{"compound": "zinc-blende GaN", "space_group": "F-43m", "system": "neutral N vacancy, 32-atom cell", "method": "DFT-PBEsol", "average outward displacement of the defect's nearest neighbors [Å]": -0.047, "largest displacement of a host atom [Å]": 0.047}
{"compound": "orthorhombic RuRhAl₁₂", "space_group": "Amm2, orthorhombic", "method": "WC", "DOS within ~0.4 eV of EF [states/eV per atom]": 0.322}
{"compound": "orthorhombic Y₂Pt₄NiGa₃", "space_group": "C222, orthorhombic", "system": "Pt-site Au (Au_Pt) (site 2 of 3), site fraction 1/12", "method": "DFT-r2SCAN", "lattice parameter a [Å]": 5.711, "lattice parameter b [Å]": 5.696, "cell parameter along the c axis [Å]": 10.99, "average distance from the dopant site to its 8 nearest neighbors [Å]": 2.708, "volume change per atom [%]": 0.519}
{"compound": "tetragonal Ti₂CO", "space_group": "I4₁/amd, tetragonal", "system": "(110)-oriented surface, d_slab = 9.0 Å", "method": "DFT-HSE06", "DOS within ~0.2 eV of EF [states/eV per atom]": 0.256}
{"compound": "monoclinic WHfTe₄", "space_group": "Cm, monoclinic", "method": "rSCAN", "remark": "doubtful: it includes the strain energy of another functional's geometry", "formation energy per atom [eV atom⁻¹]": -0.35}
{"compound": "orthorhombic CdO", "space_group": "Pmmn, orthorhombic", "method": "evGW@r2SCAN", "remark": "doubtful: the k-mesh, or the interpolation on it, may be too coarse", "calculated maximum gap around the Fermi energy [eV]": 0.416, "calculated gap between the highest occupied and lowest unoccupied levels [eV]": 0.416, "experimental value": "CdO (rock-salt, Fm-3m): band gap = 0.8 eV (298 K, indirect)"}
{"compound": "orthorhombic CuGe₂P₃", "space_group": "Imm2, orthorhombic", "system": "neutral Cu vacancy (V_Cu), 30-atom host supercell", "method": "DFT-r2SCAN", "DOS within ~0.4 eV of EF [states/eV per atom]": 0.125}
{"compound": "Na3B20", "space_group": "P2/m", "method": "DFT-r2SCAN", "DOS within ~0.4 eV of EF [states/eV per atom]": 0.085}
{"compound": "trigonal RbKAg₂Te₂", "space_group": "P-3m1, trigonal", "system": "(11-20)-oriented surface, d_slab = 11.8 Å", "method": "DFT-r2SCAN", "VBM depth below vacuum [eV]": 4.51}
{"compound": "hexagonal SrPdIn", "space_group": "P-62m, hexagonal", "method": "DFT (LDA)", "remark": "doubtful", "DOS within ~0.2 eV of EF [states/eV per atom]": 0.542}
{"compound": "tetragonal Zr₂Ni₂Sn", "space_group": "P4₂/mnm, tetragonal", "system": "(100)-oriented surface, d_slab = 7.0 Å", "method": "SOGGA", "remark": "doubtful: it includes the strain energy of another functional's geometry", "E_surf [J/m^2]": 2.16}
{"compound": "tetragonal Ca₆ZnGa", "space_group": "I4/mmm, tetragonal", "method": "DFT-HSE06", "DOS within ~0.4 eV of EF [states/eV per atom]": 0.606}